First-principles data

Formula & Space group & Case & Functional & Remark & Defect formation energy [eV] \\
\hline
Ca2NiAgC & P4/mmm, #123 & neutral silver vacancy (VAg), 30-site supercell, all Δμ = 0 relative to the elemental phases & HSE06 & doubtful: it includes the strain energy of another functional's geometry & 0.31 \\
Fe3Al4 & C2/m, #12 & neutral iron vacancy (VFe) (next to 7 Al and 5 Fe), 42-atom supercell, Al-rich conditions & PBEsol & - & 0.71 \\
Mg2Cd4ZnSe7 & R3m, #160 & neutral cadmium vacancy (VCd) (site 3 of 4), 42-site supercell, all Δμ = 0 relative to the elemental phases & PBEsol & doubtful & 3.31 \\
Cs2LiTlCl6 & Fm-3m & neutral Cl vacancy, 30-atom cell, from the pure elements & HSE06 & doubtful: it includes the strain energy of another functional's geometry & 1.50 \\
Cd6Se5Te & Pmm2, #25 & neutral cadmium vacancy (VCd) (site 4 of 4), 24-site supercell, all Δμ = 0 relative to the elemental phases & TM & doubtful: it includes the strain energy of another functional's geometry & 3.21 \\
ordered ZnS0.5Te0.5 & R3m, #160 & neutral zinc vacancy (VZn) (next to 3 S and 1 Te), 32-site supercell, all Δμ = 0 relative to the elemental phases & r²SCAN+SOC & doubtful: it includes the strain energy of another functional's geometry & 2.50 \\
Zn13Al2 & R-3m, #166 & neutral zinc vacancy (VZn) (6-fold site), 30-atom supercell, Al-rich conditions & HSE06 & doubtful: it includes the strain energy of another functional's geometry & 0.81 \\
Ti2Co4Al3 & P-3m1, #164 & neutral cobalt vacancy (VCo) (14-fold site), 36-site supercell, all Δμ = 0 relative to the elemental phases & r²SCAN+rVV10 & doubtful: the cell's symmetry or starting geometry may have kept it from a lower structure & 2.11 \\
In3GaAl4P8 & P3m1 & neutral Ga-on-In antisite (site 1 of 3), 48-atom cell, from the pure elements & MACE-MPA-0+D3(BJ) (machine-learned potential) & - & -0.56 \\
Nb2W2S7Te & P1, #1 & neutral sulfur vacancy (VS) (site 1 of 7), 24-site supercell, all Δμ = 0 relative to the elemental phases & r²SCAN+D3(BJ) & - & 3.06 \\
Ca2CoCuN2 & Pmmm, #47 & neutral cobalt vacancy (VCo), 24-site supercell, all Δμ = 0 relative to the elemental phases & HSE06 & doubtful: it includes the strain energy of another functional's geometry & 2.05 \\
In3PAs2 & P-3m1 & neutral P vacancy, 24-atom cell, from the pure elements & PET-OMat-S (machine-learned potential) & - & 0.23 \\